First-principles data

At the vdW-DF-cx level, magnesium zirconium arsenide (MgZr3As) (Pm-3m) shows a polycrystalline Poisson's ratio ν (Hill average) of 0.308, a speed of sound (longitudinal, polycrystalline) of 5.425 km/s, a S-wave velocity of the polycrystalline material of 2.859 km/s and a Debye temperature Θ_D from the average sound velocity of 324.6 K.
According to HSE12s, the Hf-Pt compound HfPt3 (Pm-3m) (on the lattice of CrPt3) has a polycrystalline Poisson's ratio ν (Hill average) of 0.300, a speed of sound (longitudinal, polycrystalline) of 5.200 km/s, a S-wave velocity of the polycrystalline material of 2.778 km/s and a Debye temperature Θ_D from the average sound velocity of 376.0 K.
According to optB88-vdW, cubic ruthenium diselenide has a polycrystalline Poisson's ratio ν (Hill average) of 0.224, a speed of sound (longitudinal, polycrystalline) of 5.718 km/s, a S-wave velocity of the polycrystalline material of 3.409 km/s and a Debye temperature Θ_D from the average sound velocity of 424.8 K.
According to LDA, rubidium palladium hydride (Rb2PdH6) (Fm-3m) has a polycrystalline Poisson's ratio ν (Hill average) of 0.315, a speed of sound (longitudinal, polycrystalline) of 2.950 km/s, a S-wave velocity of the polycrystalline material of 1.532 km/s and a Debye temperature Θ_D from the average sound velocity of 203.9 K.
At the HSE level, Cs2AgSiBr5Cl (I4mm) shows a polycrystalline Poisson's ratio ν (Hill average) of 0.294, a speed of sound (longitudinal, polycrystalline) of 2.331 km/s, a S-wave velocity of the polycrystalline material of 1.258 km/s and a Debye temperature Θ_D from the average sound velocity of 131.2 K.
At the r²SCAN level, the Co-Au-In compound CoAu2In (Pmmm) (remark: doubtful: it relaxed to a cell whose proportions differ from the given one's by over 8%) shows a polycrystalline Poisson's ratio ν (Hill average) of 0.398, a speed of sound (longitudinal, polycrystalline) of 3.423 km/s, a S-wave velocity of the polycrystalline material of 1.407 km/s and a Debye temperature Θ_D from the average sound velocity of 184.3 K.
At the r²SCAN level, cesium lithium bismuth chloride (Cs2LiBiCl6) (Fm-3m) shows a polycrystalline Poisson's ratio ν (Hill average) of 0.276, a speed of sound (longitudinal, polycrystalline) of 3.186 km/s, a S-wave velocity of the polycrystalline material of 1.771 km/s and a Debye temperature Θ_D from the average sound velocity of 189.4 K.
At the WC level, Mg2SiTe4 (I-42m) shows a polycrystalline Poisson's ratio ν (Hill average) of 0.350, a speed of sound (longitudinal, polycrystalline) of 3.041 km/s, a S-wave velocity of the polycrystalline material of 1.462 km/s and a Debye temperature Θ_D from the average sound velocity of 152.5 K.
At the r²SCAN level, TiSb (P213) (on the lattice of ZrSb) shows a polycrystalline Poisson's ratio ν (Hill average) of 0.252, a speed of sound (longitudinal, polycrystalline) of 3.852 km/s, a S-wave velocity of the polycrystalline material of 2.217 km/s and a Debye temperature Θ_D from the average sound velocity of 258.4 K.
According to HSE, cristobalite-type germanium oxide (P4_12_12) (remark: doubtful: two programs disagree under PBEsol) has a polycrystalline Poisson's ratio ν (Hill average) of 0.021. When GeO2 (amorphous) is measured, the Poisson's ratio is 0.192.
According to LDA, the Li-V-Pt-Hg compound LiVPtHg (F-43m) (on the lattice of LiVPtZn) has a polycrystalline Poisson's ratio ν (Hill average) of 0.415.
According to r²SCAN, Ru3Co (Imm2) has a polycrystalline Poisson's ratio ν (Hill average) of 0.268, a speed of sound (longitudinal, polycrystalline) of 6.600 km/s, a S-wave velocity of the polycrystalline material of 3.717 km/s and a Debye temperature Θ_D from the average sound velocity of 525.6 K.
At the r²SCAN level, magnesium yttrium nitride (Mg2Y6N) (Fm-3m) shows a polycrystalline Poisson's ratio ν (Hill average) of 0.213, a speed of sound (longitudinal, polycrystalline) of 5.017 km/s, a S-wave velocity of the polycrystalline material of 3.030 km/s and a Debye temperature Θ_D from the average sound velocity of 332.9 K.
At the HSEsol level, rock-salt indium(III) arsenide (Fm-3m) shows a polycrystalline Poisson's ratio ν (Hill average) of 0.317, a speed of sound (longitudinal, polycrystalline) of 4.173 km/s, a S-wave velocity of the polycrystalline material of 2.162 km/s and a Debye temperature Θ_D from the average sound velocity of 256.4 K. Experimentally, InAs (F-43m) has a Poisson's ratio of 0.3, a longitudinal speed of sound of 4.2 km/s and a transverse speed of sound of 2.35 km/s. Experimentally, InAs (sphalerite, F-43m) has a Debye temperature of 249 K.
At the r²SCAN level, rock-salt indium(III) nitride (Fm-3m) shows a polycrystalline Poisson's ratio ν (Hill average) of 0.253, a speed of sound (longitudinal, polycrystalline) of 6.266 km/s, a S-wave velocity of the polycrystalline material of 3.601 km/s and a Debye temperature Θ_D from the average sound velocity of 511.6 K. In experiments on InN (P63mc), the Debye temperature is 660 K (calorimetric, fit over narrow temperature range, heat capacity Debye fit).
At the LDA level, CaIn (Pm-3m) (on the lattice of CaLi) (remark: doubtful) shows a polycrystalline Poisson's ratio ν (Hill average) of 0.232.